Within rev-vdW-DF2, WOF4* dissociation into WOF3* and F* on the Si-terminated (112) surface of tetragonal WSi2 with 7.2 preadsorbed H atoms per nm² (supercell area of 1.24 nm²) (remark: the barrier may be too high, as the path starts above the reactants' lowest state; the layer rearranges into a higher form than its reference, and a lower one may exist) is found to have a W-F distance in the transition state (breaking bond) of 2.03 Å, a magnitude of the transition state's imaginary frequency (rigid slab) of 53 cm-1, a net Bader charge on the adsorbate in the transition state of -0.42 e and a zero-point correction to the forward barrier of -0.02 eV.